Computed values

Fm-3m NaCl(100) on Pnma SrSnO3(010) by r2SCAN+rVV10 with HSE06 band edges => VBO (NaCl relative to SrSnO<sub>3</sub>) -0.661 eV, CBO (NaCl relative to SrSnO<sub>3</sub>) 2.45 eV
TlGa<sub>3</sub>O<sub>6</sub> (#33) by HSE06 => computed E<sub>gap</sub> 2.74 eV
body-centered cubic W(111) on top of α-CaF<sub>2</sub>(111) by r2SCAN+rVV10 (remark: this method failed a lab check: work of separation) => separation work 0.721 J/m^2
cubic ZnS(100) on top of trigonal Sm<sub>2</sub>O<sub>2</sub>S(01-11) by r2SCAN+rVV10 => separation work 0.833 J/m^2, shortest film–substrate distance 1.97 Å, interfacial dipole 0.927 eV